DFT results

When Ni (Fm-3m) is measured, the saturation moment per atom is 0.6 μB (bulk). At the optB88-vdW level, Ni (space group I4/mmm) shows a net magnetic moment μ of 0.6 Bohr magnetons per atom.